Calculated properties

- Ti2VC2 [R-3m]: MS1 V/N 11.4 A^3/atom
- BaSrCdAs2 [Cmc2_1], ε_biax = -3% in the (001) plane: PET-OMat-S (machine-learned potential) (remark: without LO-TO splitting) highest-frequency Γ mode without LO–TO splitting 180 1/cm
- In2SnSe5 [P1]: r²SCAN conduction-band effective mass 0.22 m_0
- RuSn [Pm-3m]: PET-OMAD-S (machine-learned potential) Voigt–Reuss–Hill shear modulus 72.80 GPa, E_VRH 191.8 GPa, C11 288.2 GPa, C12 118.4 GPa, C44 65.67 GPa, highest Γ-point phonon frequency of the simulation cell 218.1 1/cm
- Pt5Ni [P4/mmm]: r²SCAN electronic density of states near the Fermi level (within about 0.2 eV) 1.041 states/eV per atom, spin polarisation near the Fermi level -29.91 %, largest on-site spin moment 1.074 Bohr magnetons
- Na2H2ClF3 [Pm], under biaxial strain of +4.5% in the (001) plane, other dimensions fixed: GGA-PBEsol E_strained − E_unstrained 7.754 meV per atom, direction-averaged in-plane stress σip (positive for tension) 1.724 GPa
- MgPbSeS [P1]: r²SCAN formation energy from the elements -1.07 eV/atom
- Ti2AlN MAX phase, ε_biax = -0.5% in the (0001) plane: HSE06 (remark: without LO-TO splitting) highest-frequency Γ mode without LO–TO splitting 625 1/cm
- MgAu4Sn [F-43m]: MACE-MPA-0 (machine-learned potential) Voigt–Reuss–Hill shear modulus 8.35 GPa, E_VRH 24.25 GPa, C11 88.80 GPa, C12 82.10 GPa, C44 15.13 GPa, νH 0.452
- RbScHgBr6 [P312]: MACE-MPA-0 (machine-learned potential) Voigt–Reuss–Hill shear modulus 3.77 GPa, E_VRH 10.05 GPa, C11 24.60 GPa, C12 13.61 GPa, C13 6.29 GPa, C33 8.06 GPa
- ordered MgSe0.5Te0.5 [I-42d], ε_biax = -1.5% in the (100) plane: r²SCAN lowest q = 0 optical phonon frequency ν_opt (minus sign if imaginary) 67.23 1/cm, average lattice thermal conductivity at 300 K 10.60 W m⁻¹ K⁻¹, in-plane (⊥ c) lattice thermal conductivity at 300 K 10.76 W m⁻¹ K⁻¹, lattice thermal conductivity κL along c at 300 K 10.29 W m⁻¹ K⁻¹, average lattice thermal conductivity of the isotopically pure crystal at 300 K 11.11 W m⁻¹ K⁻¹
- Co2GaGe [Fm-3m], +3% biaxial strain in the (001) plane: HSEsol calculated band-gap energy 0.00 eV